Calculated properties

bond scission of adsorbed CH3C(O)2CHC(CH)O that gives CH3C(O)2CHC(C)O* and H* on ruthenium (10-11) by r2SCAN+rVV10//rev-vdW-DF2 (remark: the same calculation in rev-vdW-DF2 missed its lab check) -> intrinsic activation energy of the surface step, from the adsorbed reactant 0.44 eV
MoCl4(ads) → MoCl3(ads) + Cl(ads) on Mo(110) at a C2H5 precoverage of 3.6 nm⁻², surface cell area 1.12 nm² by r2SCAN+rVV10//rev-vdW-DF2 (remark: the same calculation in rev-vdW-DF2 missed its lab check on clean surfaces' barriers; it may split as it lands; further bonds break past the saddle) -> intrinsic activation energy of the surface step, from the adsorbed reactant 0.23 eV